First-principles data

compound & theory & remark & W self-interstitial E$_m$ ∥ [33$\bar{1}$] [eV] \\
\hline
W self-diffusion along the Σ19 (116)[1-10] symmetric tilt grain boundary in bcc W & DFT-PBEsol & the same calculation in r2SCAN missed its lab check; may depend on the cell's width & 2.93 \\